Simulation summary

crystal, symmetry, case, functional, remark, result, experiment
Co₃Cu, "Pm3̄m, no. 221", "(111) surface, film 6.1 angstroms in thickness", DFT-PBE, -, surface formation energy 1.81 J/m^2, -
BaIn4, I4/mmm, -, DFT-PBE, doubtful: it includes the strain energy of another functional's geometry, formation energy from the elements -0.36 eV/atom, -
Si₂GeP₃, -, sheet, DFT-HSE06, -, computed bandgap 2.52 eV, -
ordered MoS₁.₅Te₀.₅, "Cm, no. 8", -, GLLB-SC, -, computed minimum direct band gap 1.724 eV, -
ordered TaTe₀.₅SeS₀.₅, "P3m1, no. 156", -, DFT-r2SCAN, doubtful: it includes the strain energy of another functional's geometry, mixing enthalpy with respect to P3m1 Ta₂Se₃S and P3m1 Ta₂Te₃S 9.151 meV/atom, -
Cs₂LaYZn₂Te₆, "C2/m, no. 12", -, DFT-PBE, -, ρ_calc 4.927 g/cm3; average distance from each atom to its closest neighbor 2.977 Å; unit-cell parameter a 17.30 Å; unit-cell edge length b 4.518 Å; c 11.99 Å; β angle of the conventional unit cell 90.75 degrees, -
InP₃, "R3̄m, no. 166", "Pᵢ× center, 32 atoms per supercell", PBE+D3(BJ), -, D(E) averaged from about 0.4 eV below to about 0.4 eV above EF 0.125 states/eV per atom, -
ordered PbSe₀.₈Te₀.₂, "C2/m, no. 12", "(110) surface, film 8.2 angstroms in thickness", HSE06@PBE, -, ionization energy 4.89 eV, -
AgCuSnSe₃, "Cm, no. 8", "(010) surface, film 8.3 angstroms in thickness", DFT-PBE, -, EA 5.02 eV, -
Cd2ZnHgSe4, Pc, -, AM05, doubtful: it includes the strain energy of another functional's geometry, formation energy from the elements -0.50 eV/atom, -
chalcopyrite CuInS₂, -, -, DFT-PBE, -, unit-cell parameter a 5.581 Å; c 11.22 Å, "a = 5.528, c = 11.08 Å (chalcopyrite, 298 K)"
CoPtSi2, Pmn21, -, DFT-PBE, -, D(E) averaged from about 0.4 eV below to about 0.4 eV above EF 0.248 states/eV per atom, -
β-ZrSi, Cmcm, "(001) surface, 17.0 Å film", DFT-PBE, -, surface formation energy 1.77 J/m^2, -
Sr2Ca2SiGe, Pmn21, "(100) surface, 7.4 Å film", PW91, -, ionization energy 3.01 eV, -
SnGe, P-6m2, "(0001) surface, 21.6 Å film, hydrogen-capped", DFT (LDA), -, D(E) averaged from about 0.2 eV below to about 0.2 eV above EF 0.018 states/eV per atom; E_surf with the bulk solid and H₂ molecules as reference states 0.293 J/m^2, -
ordered Ga₀.₅Al₀.₅P₀.₇₅As₀.₂₅, "Cm, no. 8", "(010) surface, film 5.9 angstroms in thickness", DFT-PBE, -, surface formation energy 0.82 J/m^2, -
GeP, "C2/m, no. 12", "sheet, 1 monolayer", HSE06@PBE, -, ionization energy 5.96 eV, -
ordered Hf₀.₂₅Ti₀.₇₅O₂, "P4̄m2, no. 115", -, r2SCAN+D3(BJ)-ATM, -, computed bandgap 2.77 eV, -
ordered Zr₀.₇₅Ti₀.₂₅PdSn, "P4̄3m, no. 215", -, r2SCANh, doubtful: it includes the strain energy of another functional's geometry, mixing enthalpy with respect to F4̄3m TiPdSn and F4̄3m ZrPdSn 9.879 meV/atom, -
Sn₂GeSe₆, "P3̄1m, no. 162", "sheet, 1 monolayer", DFT (LDA), doubtful: it includes the strain energy of another functional's geometry, formation energy from the elements -0.20 eV/atom, -
BiCuSeO, "P4/nmm, no. 129", "(100) surface, film 4.0 angstroms in thickness", RPBE, doubtful: it includes the strain energy of another functional's geometry, surface formation energy 0.19 J/m^2, -
GdFe2Ge2, I4/mmm, "(100) surface, 4.0 Å film", DFT-PBEsol, -, computed bandgap 0.00 eV, -
rocksalt BaSe, "Fm3̄m, no. 225", "(110) surface, film 9.3 angstroms in thickness", DFT-PBE, -, ionization energy 3.94 eV, "BaSe (cubic, Fm-3m): ionisation energy 4.7 eV (298 K, photoelectric threshold)"
Sn₂PbSi, "R3m, no. 160", -, PBE+SOC, -, D(E) averaged from about 0.2 eV below to about 0.2 eV above EF 0.097 states/eV per atom, -